Simulation summary

At the HSE06 level, anatase O₂Ti shows a calculated band gap of 3.71 eV. In the lab, O2Ti (I41/amd) shows a band gap of 3.2 eV (anatase, bulk value).
According to HSE06, HgMg₃S₈ [R3̄] has a calculated band gap of 2.47 eV.
According to HSE06, IrLaTe [F4̄3m] has a calculated band gap of 0.35 eV.
According to HSE06, SnO2 [P42/mmc] has a calculated band gap of 2.38 eV. In experiments on SnO2 (P42/mnm), the band gap is 3.6 eV (n-type).
According to HSE06, N₂O₃Zr₃ [Cmcm] has a calculated band gap of 4.08 eV.
According to HSE06, Nb₄S₈Zn [F4̄3m] has a calculated band gap of 0.53 eV.
At the r2SCAN level, Mn₅N₃ [I4/mmm] shows a calculated band gap of 0.00 eV.
At the G0W0 with spin-orbit coupling level, Ga₃KP₄Zn [R3m] shows a calculated band gap of 1.27 eV.